Simulation summary

Task: estimate the r2SCAN+rVV10 result for SF4 adsorbed on hydroxylated monoclinic ZrO2(-111), with 4.5 bridging OH per nm² (coverage 0.75 per nm², intact) (remark: at best metastable, as a reacted form is lower in r2SCAN+rVV10).
Answer: net atoms-in-molecules (Bader) charge on the adsorbate -0.09 e and ΔE_vac on adsorption 0.00 eV

Q: What does rev-vdW-DF2 give for CHCC(ads) on Ru(10-15)?
A: The net QTAIM charge on the adsorbate is -0.86 e, the Δφ on adsorption at 1.35 nm² per adsorbate is -0.12 eV and the wavenumber of the stiffest harmonic adsorbate mode is 3091 cm⁻¹.

Task: estimate the r2SCAN+rVV10 result for MoF6 on bare alpha-Al2O3(0001) (adsorbed as the whole molecule, 0.73 per square nanometre) (remark: partly dissociated, with a bond stretched by over 18%; at best metastable, as a reacted form is lower in r2SCAN+rVV10; a bond of the surface opens).
Answer: net atoms-in-molecules (Bader) charge on the adsorbate -0.67 e and ΔE_vac on adsorption 0.66 eV

Q: What does r2SCAN+rVV10 give for WF6 adsorbed on bare wurtzite-phase ZnO(10-10) (adsorbed as the whole molecule, 0.75 per square nanometre) (remark: a bond of the surface opens)?
A: The net atoms-in-molecules (Bader) charge on the adsorbate is -0.51 e and the ΔE_vac on adsorption is 0.68 eV.

Q: What does r2SCAN+rVV10 give for MeSO3H adsorbed on bare Cu(111) (adsorbed as the whole molecule, 1.14 per square nanometre)?
A: The net atoms-in-molecules (Bader) charge on the adsorbate is -0.08 e and the Δφ upon adsorption is 0.01 eV.

Task: estimate the rev-vdW-DF2 result for SiH2N(C(CH3)(NCH(CH3)2))(CH(CH3)2) adsorbed on Ni-terminated δ-Ni2Si(100) (axes b < a < c).
Answer: net QTAIM charge on the adsorbate 0.25 e, Δφ on adsorption at 1.57 nm² per adsorbate -1.12 eV and wavenumber of the stiffest harmonic adsorbate mode 3101 cm⁻¹

Q: What does r2SCAN+rVV10 give for GaMe3 adsorbed on bare amorphous InGaZnO4 (adsorbed as the whole molecule, 0.86 per square nanometre) (remark: one small patch, and a learned potential made the glass; at best metastable, as a reacted form is lower in r2SCAN+rVV10)?
A: The net atoms-in-molecules (Bader) charge on the adsorbate is 0.12 e and the ΔE_vac on adsorption is -0.39 eV.

Q: What does r2SCAN+rVV10 give for MoO2Cl2 adsorbed on Mo(110), with half a layer of O in threefold hollows (2×1) (coverage 0.89 per nm², intact) (remark: partly dissociated, with a bond stretched by over 18%)?
A: The net atoms-in-molecules (Bader) charge on the adsorbate is -0.88 e and the Δφ upon adsorption is 0.48 eV.

Task: estimate the r2SCAN+rVV10 result for BuSH adsorbed on bare NiSi(010), in the setting Pnma, whose b is the shortest axis (adsorbed as the whole molecule, 0.89 per square nanometre) (remark: the thin slab distorts; the surface is metastable, as it has a lower form; at best metastable, as a reacted form is lower in r2SCAN+rVV10).
Answer: net atoms-in-molecules (Bader) charge on the adsorbate 0.06 e and Δφ upon adsorption -0.85 eV

Task: estimate the rev-vdW-DF2 result for AlH(CH3)2Cl/RuAl(100) (Al-terminated).
Answer: net QTAIM charge on the adsorbate -1.14 e, Δφ on adsorption at 1.07 nm² per adsorbate 0.41 eV and wavenumber of the stiffest harmonic adsorbate mode 3009 cm⁻¹

Task: estimate the rev-vdW-DF2 result for cyclo-C(CH2CH3)CH2CH2CHCH adsorbed on Rh(211).
Answer: net QTAIM charge on the adsorbate -0.04 e, Δφ on adsorption at 1.07 nm² per adsorbate -0.98 eV and wavenumber of the stiffest harmonic adsorbate mode 3074 cm⁻¹

Task: estimate the rev-vdW-DF2 result for cyclo[C(CHCH3)CHCHCHCH] adsorbed on Ir(111) precovered with 5.8 O per nm² (1.03 nm² cell).
Answer: net QTAIM charge on the adsorbate 0.00 e, work function shift upon adsorption -1.23 eV and wavenumber of the stiffest harmonic adsorbate mode 3107 cm⁻¹